Calculated properties

Task: estimate the PBE0-D3(BJ)//ωB97X-D3(BJ) result for the gas-phase dissociative electron attachment e⁻ + Zr(tBu)Cl3 → Zr(tBu)Cl2 + Cl⁻ (remark: not checked against measurements).
Answer: thermodynamic energy threshold E_thr at 0 K 1.49 eV

Task: estimate the r2SCAN-D4//ωB97X-D3(BJ) result for dissociative ionization of gas-phase SeHCl by electron impact to give SeCl⁺ + H + 2e⁻ (remark: not checked against measurements).
Answer: thermodynamic energy threshold E_thr at 0 K 12.18 eV